First-principles data

- Zr8Al2C3N3 (space group P-3m1, trigonal), neutral carbon-on-nitrogen antisite (site 1 of 2), 48-atom cell: PBEsol density of electronic states g(E) within roughly 0.4 eV on either side of the Fermi level 0.277 states/eV per atom
- Ag2Al (space group P4/nmm), (100) surface, 8.6 Å film: MS-PBEl density of electronic states g(E) within roughly 0.2 eV on either side of the Fermi level 0.336 states/eV per atom
- Fe4PdNi7 (space group P-1, triclinic): r2SCAN magnetic moment 1.4 μ_B/atom
- Pt2CuGa (space group I4/mmm), neutral Ga vacancy, 32-atom cell: r²SCAN+SOC density of electronic states g(E) within roughly 0.4 eV on either side of the Fermi level 0.312 states/eV per atom
- (100) Pb2FeTaO6 surface (space group I4/m, tetragonal), 11.2 Å film: HSE06 (remark: not the ground state) valence band maximum below the vacuum level 6.4 eV
- MgCd2Zn3S6 (space group P3m1, trigonal), arsenic atom occupying a sulfur lattice site (site 3 of 6), 1 in 24: r2SCAN a-axis lattice constant 3.939 angstrom, length of lattice vector c 19.67 angstrom, ⟨d⟩ from the doped site to its 4 NNs 2.516 angstrom, relative change in mean atomic volume 0.434 %
- (010) Y6N5F surface (space group C2/m, monoclinic), 10.3 Å film: HSE12s density of electronic states g(E) within roughly 0.2 eV on either side of the Fermi level 0.178 states/eV per atom
- Sc4Co2Cu (space group R-3m), (0001) surface, 21.1 Å film: HSE06 theoretical Eg 0.0 eV